With MACE-MPA-0 (machine-learned potential), we obtain for PtLuSi (I4₁md) a cell volume per atom of 19 A^3/atom. With r²SCAN+rVV10, we obtain for PtNiF2 (R-3m) (+3.6% biaxial strain in the (0001) plane) a cell volume per atom of 15 A^3/atom. Calculations on YGa2AlN4 (I-4) with PBEsol yield a K_0 of 164 GPa. With vdW-DF-cx, we obtain for ordered Mg₀.₄Cd₀.₄Zn₀.₂Te (Imm2) a formation energy of -0.5 eV/atom. With PBEsol, we obtain for W₂V (I4/mmm) a formation energy of -0.1 eV/atom. With OFR2, we obtain for BiCoY₆Sb (P6̄) ((101̄0)-plane biaxial strain: +1%) (remark: doubtful: the average over energy may be far from the value at the Fermi level itself, and can even change the other way) a density of states N(E) averaged over approximately E_F ± 0.2 eV of 1.294 states/eV per atom. Calculations on CaPb₂B₆O₁₂ (R3̄) with HSE06+BSE yield an E_B of the lowest-lying direct exciton of 1.012 eV, a lowest dipole-allowed exciton energy of 5.108 eV, a lowest photon energy hν with α ≥ 10 μm⁻¹ of 4.901 eV, a reflectivity R(λ = 589 nm) of 9.939 % and a refractive index at 589 nm of 1.921. With PBEsol, we obtain for Cu₃Pt (Pm3̄m) a cell volume per atom of 12 A^3/atom. Calculations on SrMnP (P4/nmm) (at 3 GPa) with LDA yield a cell volume per atom of 19 A^3/atom. Calculations on La3In4Ge2 (C2/m) (+1.5% biaxial strain in the (001) plane) with r²SCAN yield a cell volume per atom of 29 A^3/atom. With r²SCAN, we obtain for Sn₂PdLu (P4/nmm) a formation energy of -0.6 eV/atom. With r²SCAN+rVV10, we obtain for ordered Sn₀.₅Si₁.₅O₃ (R3) (ordered, space group R3, 54% unlike pairs) a unit cell dimension a of 4.602 Å, a unit-cell parameter c of 19.44 Å, a volumetric mass density of 4.178 g/cm^3 and an average nearest-neighbor distance ⟨d_NN⟩ of 1.796 Å. Calculations on ordered Cd₀.₅Hg₀.₅S₀.₅Se₀.₅ (I4̄m2) with r²SCAN yield a volumetric mass density of 6.401 g/cm^3, an average nearest-neighbor distance ⟨d_NN⟩ of 2.590 Å, a unit cell dimension a of 8.537 Å and a unit-cell parameter c of 12.08 Å. With r²SCAN, we obtain for Co₄MoTi₅ (P4/mmm) a density of states N(E) averaged over approximately E_F ± 0.2 eV of 0.988 states/eV per atom. Calculations on VMo₂WSe₈ (P3m1) with HSE06+D3(BJ) yield a cell volume per atom of 19 A^3/atom. Calculations on WV₂O₈ (P1) (ordered, space group P1, 75% unlike pairs) with r²SCANh yield a theoretical band gap of 2.4 eV. With evGW0@r²SCAN, we obtain for SnPb₂S₃ (Pmmn) ((001)-plane biaxial strain: +0.5%) a theoretical band gap of 1.2 eV. With HSE06, we obtain for Mn2IrNi3Ga2 (P-4m2) (remark: doubtful: it includes the strain energy of another functional's geometry) a formation energy of -0.5 eV/atom. Calculations on CoCr₃ (Pm3̄n) with r²SCAN yield a density of states N(E) averaged over approximately E_F ± 0.2 eV of 0.872 states/eV per atom, a degree of spin polarisation around E_F of 2.94 % and a largest on-site spin moment of 1.420 μ_B. With r²SCAN, we obtain for Ti₂LaNaO₆ (P4/mmm) (P = 7.5 GPa) a cell volume per atom of 11 A^3/atom. With optB88-vdW, we obtain for Ti2VMoC4 (C2/m) a density of states N(E) averaged over approximately E_F ± 0.2 eV of 0.416 states/eV per atom. With EAM (force field), we obtain for Ni7Ag (Fmm2) (remark: without LO-TO splitting) a highest phonon wavenumber at q = 0 (without LO–TO splitting) of 306 cm^-1. Calculations on Ta6MoW4Ru (Imm2) with MACE-MPA-0 (machine-learned potential) yield a cell volume per atom of 17 A^3/atom. Calculations on C4H8N10S8 (P-1) with HSE06+D3(BJ) (remark: doubtful) yield a conduction-band effective mass of 1.88 m₀.